Computed values

When HfCl4 adsorbed on a full inhibitor layer of butanethiol (bound by BuSH → C4H9S* + ½ H2; 5.9 per nm²) on pristine Mo(110) (1.54 nm² cell, gas at 10 Pa) is calculated with transition-state theory on rev-vdW-DF2//r²SCAN+rVV10 (remark: not checked against measurements; with estimated vibrations), the base-10 logarithm of the equilibrium fractional coverage of the intact adsorbate at 250 °C, without reactions is -10.7. When tetrakis(dimethylamido)hafnium adsorbed on a full inhibitor layer of aniline (bound by aniline → C6H6N* + ½ H2; 2.0 per nm²), less one molecule per cell, on pristine W(110) (1.48 nm² cell, gas at 10 Pa) is calculated with transition-state theory on rev-vdW-DF2//r²SCAN+rVV10 (remark: not checked against measurements; with estimated vibrations), the base-10 logarithm of the equilibrium fractional coverage of the intact adsorbate at 250 °C, without reactions is -0.1. We ran transition-state theory on r²SCAN+rVV10 on (2,4-dimethylpentadienyl)(ethylcyclopentadienyl)ruthenium adsorbed on a full inhibitor layer of butylphosphonic acid (bound by BuPO3H2 + OH* → PC4H10O3* + H2O; 3.4 per nm²) on a-SiO$_{2}$ (4.1 OH/nm²) (1.45 nm² cell, gas at 10 Pa) (remark: not checked against measurements; one patch of a glass that a learned potential made; the slab has a lower form; with estimated vibrations) and found that its base-10 logarithm of the equilibrium fractional coverage of the intact adsorbate at 250 °C, without reactions is -8.4. We ran transition-state theory on rev-vdW-DF2//r²SCAN+rVV10 on tetrakis(dimethylamido)hafnium adsorbed on a full inhibitor layer of trimethoxy(propyl)silane (bound by Si(nPr)(OMe)3 + H* → SiC5H13O2* + CH4O; 2.0 per nm²) on amorphous WO$_{3}$ with 4.1 × 10¹⁴ OH/cm² (model of W native oxide) (1.46 nm² cell, gas at 10 Pa) (remark: not checked against measurements; its electronic state is in doubt; may be too low, as electrons probably enter the slab's coarsely sampled conduction band; one patch of a glass that a learned potential made; the adsorbed precursor has a lower state, perhaps behind a barrier; with estimated vibrations) and found that its base-10 logarithm of the equilibrium fractional coverage of the intact adsorbate at 250 °C, without reactions is -17.7. When MoO2Cl2 adsorbed on a full inhibitor layer of butanethiol (bound by BuSH + OH* → C4H9S* + H2O; 3.3 per nm²), less one molecule per cell, on a-HfO$_{2}$ (6.7 OH/nm²) (1.19 nm² cell, gas at 10 Pa) is calculated with transition-state theory on HSE06-D3(BJ)//r²SCAN+rVV10 (remark: not checked against measurements; one patch of a glass that a learned potential made; with estimated vibrations), the base-10 logarithm of the equilibrium fractional coverage of the intact adsorbate at 400 °C, without reactions is -4.0. When SiH2Cl2 adsorbed on bare Si0.5Ge0.5(100), with buckled dimers (p(2×2)) (1.22 nm² cell, gas at 10 Pa) is calculated with transition-state theory on HSE06-D3(BJ)//r²SCAN+rVV10 (remark: not checked against measurements; a lower, reacted state exists; one random arrangement of the alloy), the base-10 logarithm of the equilibrium fractional coverage of the intact adsorbate at 250 °C, without reactions is -6.3. We ran transition-state theory on r²SCAN+rVV10 on (cyclopentadienyl)tris(dimethylamido)hafnium adsorbed on a full inhibitor layer of ethanethiol (bound by EtSH → C2H5S* + ½ H2; 6.1 per nm²) on pristine Cu(111) (1.48 nm² cell, gas at 10 Pa) (remark: not checked against measurements; with estimated vibrations) and found that its base-10 logarithm of the equilibrium fractional coverage of the intact adsorbate at 250 °C, without reactions is -11.0. We ran transition-state theory on ωB97M-V//r²SCAN+rVV10 on tetrakis(tert-butoxo)hafnium adsorbed on amorphous Si3N4 with 4.3 NH2 and 4.3 NH per nm² (2.33 nm² cell, gas at 10 Pa) (remark: not checked against measurements; one patch of a glass that a learned potential made; the slab has a lower form) and found that its base-10 logarithm of the equilibrium fractional coverage of the intact adsorbate at 250 °C, without reactions is -4.6. When bis(ethylbenzene)molybdenum adsorbed on a full inhibitor layer of pyridine (bound by pyridine → C5H4N* + ½ H2; 4.5 per nm²), less one molecule per cell, on clean (100)-oriented TiN surface (1.78 nm² cell, gas at 10 Pa) is calculated with transition-state theory on rev-vdW-DF2//r²SCAN+rVV10 (remark: not checked against measurements; a structure isn't fully relaxed; with estimated vibrations), the base-10 logarithm of the equilibrium fractional coverage of the intact adsorbate at 250 °C, without reactions is -9.9. We ran transition-state theory on HSE06-D3(BJ)//r²SCAN+rVV10 on tetrakis(dimethylamido)hafnium adsorbed on a full inhibitor layer of acetic acid (bound by AcOH + OH* → C2H3O2* + H2O; 3.9 per nm²), less one molecule per cell, on amorphous Ta2O5 with 4.7 OH per nm² (1.27 nm² cell, gas at 10 Pa) (remark: not checked against measurements; one patch of a glass that a learned potential made; the slab has a lower form; with estimated vibrations) and found that its base-10 logarithm of the equilibrium fractional coverage of the intact adsorbate at 250 °C, without reactions is -7.7. When MoOF4 adsorbed on pristine Pt(111) (1.07 nm² cell, gas at 10 Pa) is calculated with transition-state theory on r²SCAN+rVV10 (remark: its electronic state is in doubt), the base-10 logarithm of the equilibrium fractional coverage of the intact adsorbate at 250 °C, without reactions is -6.3. We ran transition-state theory on rev-vdW-DF2//r²SCAN+rVV10 on MoO2Cl2 adsorbed on a full inhibitor layer of ethanethiol (bound by EtSH + OH* → C2H5S* + H2O; 4.5 per nm²) on a-Al$_{2}$O$_{3}$ (7.2 OH/nm²) (1.11 nm² cell, gas at 10 Pa) (remark: not checked against measurements; one patch of a glass that a learned potential made; the slab has a lower form; with estimated vibrations) and found that its base-10 logarithm of the equilibrium fractional coverage of the intact adsorbate at 400 °C, without reactions is -9.2. When RuO4 adsorbed on a full inhibitor layer of hexafluoroacetylacetone (enol) (bound by Hhfac → C5HO2F6* + ½ H2; 2.5 per nm²) on pristine Ru(0001) (1.57 nm² cell, gas at 10 Pa) is calculated with transition-state theory on r²SCAN+rVV10 (remark: not checked against measurements; it binds more strongly between the inhibitors; with estimated vibrations), the base-10 logarithm of the equilibrium fractional coverage of the intact adsorbate at 250 °C, without reactions is -8.4. When MoCl5 adsorbed on a full inhibitor layer of butanethiol (bound by BuSH + OH* → C4H9S* + H2O; 2.7 per nm²), less one molecule per cell, on amorphous TiO2 with 4.1 OH per nm² (1.46 nm² cell, gas at 10 Pa) is calculated with transition-state theory on rev-vdW-DF2//r²SCAN+rVV10 (remark: not checked against measurements; one patch of a glass that a learned potential made; with estimated vibrations), the base-10 logarithm of the equilibrium fractional coverage of the intact adsorbate at 400 °C, without reactions is -2.9. When tricarbonyl(trimethylenemethane)ruthenium adsorbed on a full inhibitor layer of butanal (bound by butanal + H* → C4H9O*; 3.0 per nm²) on hydroxylated monoclinic ZrO$_{2}$($\bar{1}$11) facet bearing 4.5 bridging OH groups per square nanometer (1.33 nm² cell, gas at 10 Pa) is calculated with transition-state theory on optB88-vdW//r²SCAN+rVV10 (remark: not checked against measurements; with estimated vibrations), the base-10 logarithm of the equilibrium fractional coverage of the intact adsorbate at 250 °C, without reactions is -7.2. We ran transition-state theory on rev-vdW-DF2//r²SCAN+rVV10 on tricarbonyl(trimethylenemethane)ruthenium adsorbed on a full inhibitor layer of butylphosphonic acid (bound by BuPO3H2 → PC4H10O3* + H*; 3.8 per nm²) on bare C54 TiSi$_{2}$(001) surface (1.57 nm² cell, gas at 10 Pa) (remark: not checked against measurements; the slab has a lower form; with estimated vibrations) and found that its base-10 logarithm of the equilibrium fractional coverage of the intact adsorbate at 250 °C, without reactions is -8.5.